First-principles data

formula	system	theory	remark	relaxation energy (charge 0, from the geometry of charge -1) [eV]	Huang Rhys factor (charge 0, from the geometry of charge -1)	effective phonon energy (charge 0, along the 0/-1 configuration coordinate) [meV]	effective phonon energy (charge -1, along the 0/-1 configuration coordinate) [meV]	emission width at 0 K (hole capture at charge -1) [eV]
α-Al$_2$O$_3$	Ni at an interstitial site, net spin 0 μB at charge 0 and 1 μB at charge -1	DD-r2SCAN	one charge is never the lowest (negative U); such values missed their lab check	1.99	55	31	34	0.68